First-principles data

According to r²SCAN+rVV10 with HSE06 band edges, V_{Se} in Cd2SeS (P-4m2) (growth conditions most conducive to defect formation) (remark: further charges may be stable) has an energy of formation for net charge +2 with the electron chemical potential at the VBM of -0.51 eV, an energy of formation for net charge +1 with the electron chemical potential at the VBM of 0.84 eV and an energy of formation for net charge 0 with the electron chemical potential at the VBM of 1.31 eV. At the HSE06 hybrid DFT level, Ge on As's site in anorpiment (As2S3) (P-1) (site 2i at 0.06 0.14 0.33) shows a transition level ε(+/0) measured from the VBM of 0.22 eV, a transition level ε(+/0) measured down from the CBM of 2.42 eV, a transition level ε(0/−) measured from the VBM of 0.93 eV and a transition level ε(0/−) measured down from the CBM of 1.71 eV. At the HSE06 hybrid DFT level, a (20-1)-oriented ZnCdTeSe surface (Cc) (CdSe termination above ZnTe, from the bulk band edges) shows an ionization potential of 5.89 eV. According to r2SCAN meta-GGA, the Ta_{Sn}–Al_{Sn} complex in rutile stannic oxide (P4_2/mnm) has a binding energy for Al_{Sn}′ + Ta_{Sn}• ⇌ (Al_{Sn}–Ta_{Sn})× (isolated defects minus complex) of 0.49 eV.